Computed values

[r2SCAN ΔSCF on r2SCAN+rVV10 geometries] bare (110) face of InAs, surface In atom (bonded to 3 As, and to Cl of the adsorbate; 0.3 Å below the adsorbate-free surface's top heavy atom) beside the adsorbed product of the step MoO2Cl2 → MoO2Cl* + Cl*, coverage 0.64 per nm² (remark: its lab check passed, but had no case like this; the product may have lower forms): core-level In 3d5/2 binding-energy shift (relative to the substrate's own line) = 0.19 eV, initial-state part of the In 3d5/2 shift (relative to the substrate's own line) = -0.08 eV, final-state (screening) part of the In 3d5/2 shift (relative to the substrate's own line) = 0.27 eV
[HSE06 ΔSCF on r2SCAN+rVV10 geometries] (0001)-oriented β-Si3N4 with surface concentrations of 6.0 × 10¹⁴ OH/cm² and 6.0 × 10¹⁴ NH/cm², In atom (bonded to 3 C, and to O of the surface) of intact adsorbed InMe3, coverage 0.67 per nm² (remark: not checked against measurements; the surface is metastable, as it has a lower form): core-level In 3d5/2 binding-energy shift (relative to In bonded to 3 C in gaseous InMe3) = -0.99 eV
[RPBE ΔSCF on r2SCAN+rVV10 geometries] pristine tungsten (110) substrate, In atom (bonded to 4 W of the surface) of reacted InCl3 (split into In (on W) and 3 × Cl (on W)), coverage 0.88 per nm² (remark: not checked against measurements; other products may be lower): core-level In 3d5/2 binding-energy shift (relative to In bonded to 3 Cl in gaseous InCl3, after adding the adsorbate-free surface's work function) = -5.14 eV
[HSE06 ΔSCF on r2SCAN+rVV10 geometries] clean (111) facet of bixbyite-structured In2O3, surface In atom (bonded to 5 O, and to O of the adsorbate; 0.9 Å below the adsorbate-free surface's top heavy atom) beside intact adsorbed MeOH, coverage 0.56 per nm²: core-level In 3d5/2 binding-energy shift (relative to the substrate's own line) = -0.11 eV
[HSE06 ΔSCF on r2SCAN+rVV10 geometries] bare (110) face of InP, In atom (in C2H6In; bonded to 2 C, and to P and In of the surface) of reacted InMe3 (split into C2H6In (on In and P) and CH3 (on P)), coverage 0.68 per nm² (remark: its lab check passed, but had no case like this; other products may be lower): core-level In 3d5/2 binding-energy shift (relative to the substrate's own line) = -0.76 eV